Simulation summary

Q: What does r2SCAN+D3(BJ) give for neutral antisite Cd on the Mg sublattice (CdMg) in Cd2MgO4Sn in Amm2, orthorhombic (32-atom cell) (remark: doubtful: a label or description may not fit the structure that was computed)?
A: The calculated largest Eg near the Fermi energy is 0.945 eV.

Q: What does HSE06 give for Te substituting for I (TeI) (site 2 of 2) in I6K2NaY in R3, rhombohedral (1 in 18)?
A: The length of lattice vector a is 8.457 angstrom, the unit-cell parameter c is 21.57 angstrom, the average nearest-neighbor distance at the 4-coordinate dopant site is 3.392 angstrom and the relative change in volume per atom is 0.335 %.